## Ga$_{2}$Zn$_{5}$Pt$_{4}$ [P2/m]
r2SCAN meta-GGA results
volume-normalized absorption cross section of a small nanosphere in water (400–700 nm): 22 μm²/μm³
volume-normalized absorption cross section of a small nanosphere in water (700–1350 nm): 6.1 μm²/μm³

## Al$_{2}$CuRh$_{4}$Ni [P4/mmm]
r2SCAN meta-GGA results
volume-normalized absorption cross section of a small nanosphere in water (400–700 nm): 14 μm²/μm³
volume-normalized absorption cross section of a small nanosphere in water (700–1350 nm): 4.7 μm²/μm³

## KThPt2Sb2 [P-3m1]
r²SCAN+rVV10 results
volume-normalized absorption cross section of a small nanosphere in water (400–700 nm): 17 μm²/μm³
volume-normalized absorption cross section of a small nanosphere in water (700–1350 nm): 5.7 μm²/μm³

## Ir$_{3}$NiB$_{3}$ [R$\bar{3}$]
r2SCAN meta-GGA results
volume-normalized absorption cross section of a small nanosphere in water (400–700 nm): 14 μm²/μm³
volume-normalized absorption cross section of a small nanosphere in water (700–1350 nm): 4.7 μm²/μm³

## GaIrMg [I4mm]
r2SCAN meta-GGA results
volume-normalized absorption cross section of a small nanosphere in water (400–700 nm): 8.8 μm²/μm³
volume-normalized absorption cross section of a small nanosphere in water (700–1350 nm): 4.0 μm²/μm³

## CsMnC$_{3}$N$_{3}$ [Fm$\bar{3}$m]
r2SCAN meta-GGA results
volume-normalized absorption cross section of a small nanosphere in water (400–700 nm): 0.74 μm²/μm³
volume-normalized absorption cross section of a small nanosphere in water (700–1350 nm): 11 μm²/μm³

## Mg$_{6}$BaGe$_{2}$ [P4/mmm]
r2SCAN meta-GGA results
volume-normalized absorption cross section of a small nanosphere in water (400–700 nm): 13 μm²/μm³
volume-normalized absorption cross section of a small nanosphere in water (700–1350 nm): 4.2 μm²/μm³

## Zn$_{6}$Ag$_{5}$ [Immm]
r2SCAN meta-GGA results
volume-normalized absorption cross section of a small nanosphere in water (400–700 nm): 15 μm²/μm³
volume-normalized absorption cross section of a small nanosphere in water (700–1350 nm): 2.0 μm²/μm³

## CuNi$_{2}$Hf$_{3}$ [Cmmm]
r2SCAN meta-GGA results
volume-normalized absorption cross section of a small nanosphere in water (400–700 nm): 21 μm²/μm³
volume-normalized absorption cross section of a small nanosphere in water (700–1350 nm): 6.7 μm²/μm³

## Au$_{2}$Pd$_{2}$Sc [C2/m]
r2SCAN meta-GGA results
volume-normalized absorption cross section of a small nanosphere in water (400–700 nm): 13 μm²/μm³
volume-normalized absorption cross section of a small nanosphere in water (700–1350 nm): 6.9 μm²/μm³

## RhCaAs$_{2}$ [Pnma]
r2SCAN meta-GGA results
volume-normalized absorption cross section of a small nanosphere in water (400–700 nm): 14 μm²/μm³
volume-normalized absorption cross section of a small nanosphere in water (700–1350 nm): 6.3 μm²/μm³

## AgNi$_{2}$Y$_{3}$ [P4/mmm]
r2SCAN meta-GGA results
volume-normalized absorption cross section of a small nanosphere in water (400–700 nm): 26 μm²/μm³
volume-normalized absorption cross section of a small nanosphere in water (700–1350 nm): 8.3 μm²/μm³

## TiSbS$_{2}$ [C2/c]
r2SCAN meta-GGA results
volume-normalized absorption cross section of a small nanosphere in water (400–700 nm): 25 μm²/μm³
volume-normalized absorption cross section of a small nanosphere in water (700–1350 nm): 7.4 μm²/μm³

## YCu4Au8 [I4/mmm]
r2SCAN meta-GGA results
volume-normalized absorption cross section of a small nanosphere in water (400–700 nm): 23 μm²/μm³
volume-normalized absorption cross section of a small nanosphere in water (700–1350 nm): 2.6 μm²/μm³

## Au$_{5}$Sr [F$\bar{4}$3m]
r2SCAN meta-GGA results
volume-normalized absorption cross section of a small nanosphere in water (400–700 nm): 20 μm²/μm³
volume-normalized absorption cross section of a small nanosphere in water (700–1350 nm): 5.4 μm²/μm³

## RhYCa$_{2}$Sr [P4/mmm]
r2SCAN meta-GGA results
volume-normalized absorption cross section of a small nanosphere in water (400–700 nm): 35 μm²/μm³
volume-normalized absorption cross section of a small nanosphere in water (700–1350 nm): 7.8 μm²/μm³

## Ir$_{2}$Y$_{7}$Te$_{2}$ [Imm2]
r2SCAN meta-GGA results
volume-normalized absorption cross section of a small nanosphere in water (400–700 nm): 17 μm²/μm³
volume-normalized absorption cross section of a small nanosphere in water (700–1350 nm): 6.9 μm²/μm³

## Zn$_{2}$Rh$_{3}$Mo [P4/mmm]
r2SCAN meta-GGA results
volume-normalized absorption cross section of a small nanosphere in water (400–700 nm): 12 μm²/μm³
volume-normalized absorption cross section of a small nanosphere in water (700–1350 nm): 4.1 μm²/μm³

## AlNi$_{3}$Si$_{2}$ [P$\bar{3}$m1]
r2SCAN meta-GGA results
volume-normalized absorption cross section of a small nanosphere in water (400–700 nm): 19 μm²/μm³
volume-normalized absorption cross section of a small nanosphere in water (700–1350 nm): 6.1 μm²/μm³

## Y$_{6}$C$_{2}$OSe$_{3}$ [C2/m]
r2SCAN meta-GGA results
volume-normalized absorption cross section of a small nanosphere in water (400–700 nm): 13 μm²/μm³
volume-normalized absorption cross section of a small nanosphere in water (700–1350 nm): 15 μm²/μm³

## PtRuNbTa [Pmmm]
r2SCAN meta-GGA results
volume-normalized absorption cross section of a small nanosphere in water (400–700 nm): 9.9 μm²/μm³
volume-normalized absorption cross section of a small nanosphere in water (700–1350 nm): 5.8 μm²/μm³

## AuRuSc$_{2}$ [P4/mmm]
r2SCAN meta-GGA results
volume-normalized absorption cross section of a small nanosphere in water (400–700 nm): 17 μm²/μm³
volume-normalized absorption cross section of a small nanosphere in water (700–1350 nm): 7.3 μm²/μm³

## Sn$_{4}$Pd$_{3}$IrCa$_{2}$ [P$\bar{4}$m2]
r2SCAN meta-GGA results
volume-normalized absorption cross section of a small nanosphere in water (400–700 nm): 30 μm²/μm³
volume-normalized absorption cross section of a small nanosphere in water (700–1350 nm): 4.6 μm²/μm³

## MoSi2-type Ti2Zn [I4/mmm]
r2SCAN meta-GGA results
volume-normalized absorption cross section of a small nanosphere in water (400–700 nm): 15 μm²/μm³
volume-normalized absorption cross section of a small nanosphere in water (700–1350 nm): 3.7 μm²/μm³